DFT results

r²SCAN+rVV10 gives Pm-3m NbIr3(110) on Fm-3m CaF2(110) a shortest nearest-neighbor distance across the interface of 2.11 Å and a dipole-induced potential shift at the interface of 1.64 eV. r²SCAN+rVV10 gives VB(010) on top of Cu2O(110) a shortest nearest-neighbor distance across the interface of 1.78 Å and a dipole-induced potential shift at the interface of -0.171 eV. r²SCAN+rVV10 gives cubic TaN(100) on top of orthorhombic BaTiO3(100) a shortest nearest-neighbor distance across the interface of 2.04 Å and a dipole-induced potential shift at the interface of -1.17 eV. r²SCAN+rVV10 predicts that P6/mmm VB2(10-12) on P-421m BaS3(001) has a shortest nearest-neighbor distance across the interface of 1.87 Å and a dipole-induced potential shift at the interface of -0.881 eV. r²SCAN+rVV10 predicts that MgPd(110) on top of Si3Ge(112) [diamond structure (110)] has a shortest nearest-neighbor distance across the interface of 2.40 Å and a dipole-induced potential shift at the interface of -0.756 eV. r²SCAN+rVV10 gives InSe(0001) [P6_3/mmc] on top of cubic C(110) a shortest nearest-neighbor distance across the interface of 3.15 Å. r²SCAN+rVV10 gives P-62m Yb3Si5(10-10) on C2/m As2Te3(100) a shortest nearest-neighbor distance across the interface of 2.27 Å and a dipole-induced potential shift at the interface of -1.00 eV. r²SCAN+rVV10 gives ZnO(10-10) on top of SiO2(001) [P4_12_12] a shortest nearest-neighbor distance across the interface of 1.64 Å and a dipole-induced potential shift at the interface of -3.95 eV. r²SCAN+rVV10 predicts that RhSi(110) on top of KNbO3(010) has a shortest nearest-neighbor distance across the interface of 1.65 Å and a dipole-induced potential shift at the interface of 1.00 eV. r²SCAN+rVV10 gives TiRu(111) on top of BaMg2Bi2(0001) a shortest nearest-neighbor distance across the interface of 2.57 Å and a dipole-induced potential shift at the interface of 0.764 eV. r²SCAN+rVV10 gives Ti3AlC2(0001) on top of InSb(111)B, coincidence cell 2 a shortest nearest-neighbor distance across the interface of 2.82 Å and a dipole-induced potential shift at the interface of -0.252 eV. r²SCAN+rVV10 predicts that Ni3S2(10-11) on top of SrTiO3(100) has a shortest nearest-neighbor distance across the interface of 2.06 Å and a dipole-induced potential shift at the interface of 2.74 eV. r²SCAN+rVV10 gives Fm-3m Al(110) on P-4m2 AlInAs2(112) [zincblende (110)] a shortest nearest-neighbor distance across the interface of 2.45 Å and a dipole-induced potential shift at the interface of -0.474 eV. r²SCAN+rVV10 gives ScPt(110) on top of V2O5(001) a shortest nearest-neighbor distance across the interface of 1.96 Å and a dipole-induced potential shift at the interface of -3.45 eV. r²SCAN+rVV10 gives Fd-3m Fe3O4(100) on P4/nmm ThOS(001) a shortest nearest-neighbor distance across the interface of 2.28 Å and a dipole-induced potential shift at the interface of -1.34 eV. r²SCAN+rVV10 gives NiSb2(110) on top of SbI3(01-12) a shortest nearest-neighbor distance across the interface of 2.55 Å and a dipole-induced potential shift at the interface of -0.226 eV. r²SCAN+rVV10 predicts that Cu2ZnSnSe4(100) on top of GaAs(100) has a shortest nearest-neighbor distance across the interface of 2.34 Å. r²SCAN+rVV10 gives Fm-3m VN(100) on R-3m CuGaO2(01-12) a shortest nearest-neighbor distance across the interface of 2.00 Å and a dipole-induced potential shift at the interface of -0.647 eV. r²SCAN+rVV10 predicts that Ag(111) on top of Ca2Ge(011), coincidence cell 2 has a shortest nearest-neighbor distance across the interface of 2.71 Å and a dipole-induced potential shift at the interface of 2.13 eV. r²SCAN+rVV10 predicts that Nb3Te(100) on top of MgGeP2(001) has a shortest nearest-neighbor distance across the interface of 2.47 Å and a dipole-induced potential shift at the interface of -0.599 eV. r²SCAN+rVV10 predicts that MoP2(010) on top of BP(100) has a shortest nearest-neighbor distance across the interface of 1.96 Å. r²SCAN+rVV10 gives Al(111) on top of Al2TiO5(011) a shortest nearest-neighbor distance across the interface of 1.83 Å and a dipole-induced potential shift at the interface of 0.525 eV. r²SCAN+rVV10 predicts that ScSi(010) on top of PdSe(100) has a shortest nearest-neighbor distance across the interface of 2.32 Å and a dipole-induced potential shift at the interface of -2.73 eV. r²SCAN+rVV10 predicts that Pm-3m CsPbCl3(100) on I-4 Cu2ZnSnS4(100) has a shortest nearest-neighbor distance across the interface of 2.22 Å. r²SCAN+rVV10 gives V(110) on top of ferroelectric orthorhombic ZrO2(110) a shortest nearest-neighbor distance across the interface of 1.93 Å and a dipole-induced potential shift at the interface of 2.41 eV. r²SCAN+rVV10 gives Co2MnGa(111) on top of Ti2AlC(0001) a shortest nearest-neighbor distance across the interface of 2.40 Å. r²SCAN+rVV10 predicts that YCu5(11-21) on top of BeAl2O4(010) has a shortest nearest-neighbor distance across the interface of 2.00 Å and a dipole-induced potential shift at the interface of 0.238 eV. r²SCAN+rVV10 gives Mo(100) on top of LaCuO2(01-12) a shortest nearest-neighbor distance across the interface of 1.97 Å and a dipole-induced potential shift at the interface of 0.869 eV. r²SCAN+rVV10 predicts that P63/mmc Ta4AlC3(0001) on P4/ncc Sr3SiO5(110) has a shortest nearest-neighbor distance across the interface of 1.75 Å and a dipole-induced potential shift at the interface of 2.16 eV. r²SCAN+rVV10 gives Al(100) on top of ZnAs2(100) a shortest nearest-neighbor distance across the interface of 2.56 Å and a dipole-induced potential shift at the interface of 0.0352 eV. r²SCAN+rVV10 gives Ir(110) on top of SiC(110) [F-43m] a shortest nearest-neighbor distance across the interface of 2.08 Å and a dipole-induced potential shift at the interface of -0.176 eV. r²SCAN+rVV10 gives Au(111) on top of CaF2(111) a shortest nearest-neighbor distance across the interface of 2.81 Å and a dipole-induced potential shift at the interface of 0.528 eV.